DFT results

Compound, System, Functional, Remark, Result
the gas-phase protolysis RhCl(PF3)2 + H2O2 → Rh(OOH)(PF3)2 + HCl, -, PW6B95-D3(BJ)//ωB97X-D3(BJ), the same calculation in ωB97M-V missed its lab check on transition metals' reaction enthalpies, reaction enthalpy at 298 K 26.0 kJ/mol
gas-phase formation of PH2SiF3 and HF from SiF4 and PH3 by protonolysis, -, PBE0-D3(BJ)//ωB97X-D3(BJ), -, reaction enthalpy at 298 K 115.9 kJ/mol
bimolecular gas-phase abstraction step GeH3 + WO2Cl2 → GeH3Cl + WO2Cl, -, ωB97M-V//ωB97X-D3(BJ), this method missed its lab check on transition metals' reaction enthalpies; strong spin-orbit coupling is left out, reaction enthalpy at 298 K 29.0 kJ/mol; Gibbs energy of reaction at 100 °C and 1 bar 22.2 kJ/mol; Gibbs energy of reaction at 200 °C and 1 bar 20.6 kJ/mol; Gibbs energy of reaction at 300 °C and 1 bar 19.2 kJ/mol; Gibbs energy of reaction at 400 °C and 1 bar 17.8 kJ/mol
the gas-phase protolysis GeH2(OCH3)2 + CH3OH → GeH(OCH3)3 + H2, -, PW6B95-D3(BJ)//ωB97X-D3(BJ), -, reaction enthalpy at 298 K -36.6 kJ/mol
exchange reaction AlH(CH3)2(g) + SiH4(g) → AlH2(CH3)(g) + SiH3CH3(g), -, PW6B95-D3(BJ)//ωB97X-D3(BJ), not checked against measurements, reaction enthalpy at 298 K 4.0 kJ/mol
reaction of WOF4 with SiH2Cl2 to form WO(SiHCl2)F3 and HF in the gas phase, -, ωB97M-V//ωB97X-D3(BJ), not checked against measurements, reaction enthalpy at 298 K 129.0 kJ/mol; Gibbs energy of reaction at 100 °C and 1 bar 130.9 kJ/mol; Gibbs energy of reaction at 200 °C and 1 bar 132.0 kJ/mol; Gibbs energy of reaction at 300 °C and 1 bar 133.1 kJ/mol; Gibbs energy of reaction at 400 °C and 1 bar 134.3 kJ/mol
gas-phase reaction HfCp2Cl2 + Si(NH2)4 → Hf(NHSi(NH2)3)Cp2Cl + HCl, second reactant: a molecular model of an amino group; surface modeled: silicon nitride, PW6B95-D3(BJ)//ωB97X-D3(BJ), not checked against measurements, reaction enthalpy at 298 K 81.2 kJ/mol
gas-phase CH3OH oxidative addition to the (acac)Cu fragment giving (acac)CuH(CH3O), acac: acetylacetonate, ωB97M-V//ωB97X-D3(BJ), "this method missed its lab check on transition metals' reaction enthalpies; a species has a lower, rearranged form", reaction enthalpy at 298 K 111.7 kJ/mol; Gibbs energy of reaction at 100 °C and 1 bar 174.1 kJ/mol; Gibbs energy of reaction at 200 °C and 1 bar 191.2 kJ/mol; Gibbs energy of reaction at 300 °C and 1 bar 208.2 kJ/mol; Gibbs energy of reaction at 400 °C and 1 bar 225.1 kJ/mol
gas-phase abstraction Pt(MeCp)(CH3)3 + Br → Pt(cyclo[C(CH2)CHCHCHCH])(CH3)3 + HBr, -, PBE0-D3(BJ)//ωB97X-D3(BJ), the same calculation in ωB97M-V missed its lab check on transition metals' reaction enthalpies, reaction enthalpy at 298 K 12.4 kJ/mol
the gas-phase protolysis CoCl2 + CH3CH(CH3)OH → Co(CH3CH(CH3)O)Cl + HCl, -, PW6B95-D3(BJ)//ωB97X-D3(BJ), the same calculation in ωB97M-V missed its lab check on transition metals' reaction enthalpies, reaction enthalpy at 298 K 57.3 kJ/mol
gas-phase formation of Pt(OH)2F4 and HF from Pt(OH)F5 and H2O by protonolysis, -, PW6B95-D3(BJ)//ωB97X-D3(BJ), the same calculation in ωB97M-V missed its lab check on transition metals' reaction enthalpies; strong spin-orbit coupling is left out, reaction enthalpy at 298 K -68.8 kJ/mol
the gas-phase protolysis Ru(dmpd)2 + HI → Ru(dmpd)I + Hdmpd, "Hdmpd: 2,4-dimethyl-1,3-pentadiene, dmpd: 2,4-dimethylpentadienyl", r2SCAN-D4//ωB97X-D3(BJ), the same calculation in ωB97M-V missed its lab check on transition metals' reaction enthalpies, reaction enthalpy at 298 K 51.5 kJ/mol